Pb5S2Se3 (Immm, #71)
functional: r2SCAN
lattice constant a: 4.306 Å
lattice constant b: 6.105 Å
lattice constant c: 21.56 Å
density: 7.833 g/cm³
mean distance to the nearest neighbour: 3.015 Å
mean distance from Pb to its 6 nearest neighbours: 3.049 Å

tantalum gallium carbide (Ta3GaC2) (P6_3/mmc, #194)
functional: vdW-DF-cx
calculated band gap: 0.00 eV

ZrNbSi2O7 (C2), on the lattice of ZrVSi2O7
functional: LDA
remark: doubtful: a missing or small moment may come from starting with too little spin, or none
density of states within about 0.4 eV of the Fermi level: 0.406 states/eV per atom

Cu-Al compound CuAl5 (P-1, #2), same cell size and shape as AgAl5
functional: PBEsol
electron-phonon coupling constant λ: 0.568
electrons' mean free path at 300 K: 10.38 nm

tetragonal scheelite BVO, +3% isotropic strain within the (110) plane
functional: HISS
calculated band gap: 4.09 eV

CH4 (I-43m), at 1.5 GPa
functional: r²SCAN+D4
calculated smallest direct gap: 8.800 eV

barium palladium selenide (Ba2PdSe) (R-3m, #166)
functional: PBEsol
remark: doubtful
mean electron effective mass: 0.26 electron masses

Ta-Ni-Sn compound TaNi6Sn (P4/mmm, #123), same cell size and shape as TaPt6Sn
functional: PBEsol
calculated band gap: 0.00 eV